First-principles data

With PBEsol, we obtain for rock salt titanium monocarbide (Fm-3m, No. 225) a density of electronic states g(E) within roughly 0.2 eV on either side of the Fermi level of 0.152 states/eV per atom and an average Fermi velocity of 5.619 10⁵ m/s.
With WC, we obtain for CsK3 (Fm-3m, No. 225) (remark: doubtful: the pseudopotential, basis or grid may have caused an error) a volume of 68 Å3/atom.
With r2SCAN, we obtain for a neutral Pt monovacancy (site 1 of 4) in Pt4GeSi3 (Pm, No. 6) (32-atom supercell, elemental reference states) an E_form of 1.8 eV.
Calculations on the (111) surface plane of tantalum metal (Ta) (Im-3m, No. 229) (7.6 Å thick film) with PET-OMat-S (machine-learned potential) yield a surface energy γ of 2.5 J m-2. Experiment gives Ta (Im-3m) a mean surface energy of 2.5 J/m² (at the melting point).
With PBEsol, we obtain for a neutral Ge monovacancy (site 1 of 2) in a sheet of GeAsSe (24-site supercell) an ionisation energy of 4.9 eV.
Calculations on the (100) surface plane of MgCd4Se5 (I-4m2, No. 119) (8.6 Å thick film) with PBE+D3(BJ) yield an electron affinity χ of 3.9 eV.
With LDA, we obtain for the (11-20) surface plane of FeMnSSe (R3m, No. 160) (7.0 Å thick film) (remark: doubtful: it includes the strain energy of another functional's geometry) a surface energy γ of 0.8 J m-2.
Calculations on a (100) film of HfTiGeSi3 (about 9 Å thick (on the ordered crystal's own axes)) with LDA yield a theoretical bandgap of 0.0 eV.
With LDA, we obtain for a freestanding sheet of BiSbSeTe2 (C2/m, No. 12) (number of layers: 1) an electron affinity χ of 4.6 eV.
Calculations on P substituting for C (site 8 of 8) in TiSiC2 (Cm) (1 in 24) with r2SCAN yield a total spin moment ms of the cell of 1 μB and a largest single-site spin moment (m_max) of 0.101 μB.
Calculations on a neutral Te monovacancy (site 5 of 7) in W2Mo2SeTe7 (Pm, No. 6) (24-site supercell) with rVV10 yield a density of electronic states g(E) within roughly 0.4 eV on either side of the Fermi level of 0.420 states/eV per atom.
With PBE, we obtain for the (11-20) surface plane of MgScGaO4 (R3m, No. 160) (4.9 Å thick film) an ionisation energy of 5.7 eV.
With PBE+D3, we obtain for In replacing Zn in CdZnSn2O6 (R3, No. 146) (site fraction 1/4) (remark: doubtful: it includes the strain energy of another functional's geometry) a substitution energy E_sub of -0.1 eV.
With r2SCAN, we obtain for the (11-20) surface plane of CuPt-ordered InAlP2 (10.0 Å thick film) (remark: doubtful: it includes the strain energy of another functional's geometry) a surface energy γ of 0.8 J m-2.
Calculations on Pd replacing Ru in RuNiAgAl2 (I4mm, No. 107) (site fraction 1/5) with AM05 (remark: doubtful: it includes the strain energy of another functional's geometry) yield a substitution energy E_sub of -1.2 eV.
Calculations on Ge replacing N (site 3 of 6) in InGa3Al2N6 (P3m1, No. 156) (site fraction 1/18) with PBEsol (remark: doubtful: the moment doesn't fit the electron count, so bands are partly filled on this k-mesh) yield a theoretical largest gap near EF of 0.414 eV and a theoretical gap between the highest occupied and lowest unoccupied levels of 0.000 eV.
Calculations on SnGe (P6_3/mmc, No. 194) with LDA (remark: doubtful) yield a density of electronic states g(E) within roughly 0.2 eV on either side of the Fermi level of 0.501 states/eV per atom.
Calculations on the (100) surface of Co2NiSi6 (Immm) (3.8 Å film) with LDA yield a work function of 4.9 eV.
Calculations on ZrTiNbN3 (P3m1, No. 156) with PBEsol yield a ΔEf of -1.7 eV/atom.
With PET-MAD-S 1.6 (machine-learned potential), we obtain for strontium (Sr) (Im-3m, No. 229) a bulk modulus B of 15 GPa. When Sr (Fm-3m) is measured, the bulk modulus is 11.83 GPa (isothermal, piston-cylinder compression).
Calculations on the (010) surface plane of PbHfS3 (Pnma, No. 62) (7.6 Å thick film) with PBE yield an ionisation energy of 6.3 eV.
With HSE06, we obtain for Pb2F2ClBr (P4mm) a theoretical largest gap near EF of 4.105 eV and a theoretical gap between the highest occupied and lowest unoccupied levels of 4.105 eV.
With SevenNet-0 (machine-learned potential), we obtain for TiCoNiSi2 (I-4m2, No. 119) a volume of 13 Å3/atom.
With PBE+D3(BJ), we obtain for Ge replacing Sn (next to 3 S and 3 Se) in Sn2S3Se (P3m1, No. 156) (site fraction 1/8) a substitution energy E_sub of 0.7 eV.